Calculations on Ga on As's site in zinc-blende GaAs (F-43m) (net spin 1 μB at charge -1 and 0 μB at charge -2) with HISS yield a ΔQ (-1/-2) of 2.38 amu^½ Å and a maximum ionic displacement between the -1 and -2 charge states of 0.13 Å.
With DD-r²SCAN, we obtain for the complex formed by a F interstitial defect and a C interstitial defect (F_i–C_i) in diamond cubic Si (total spin moment of 1 μB in the 0 charge state and 0 μB in the -1 charge state) a ΔQ (0/-1) of 0.81 amu^½ Å and a maximum ionic displacement between the 0 and -1 charge states of 0.05 Å.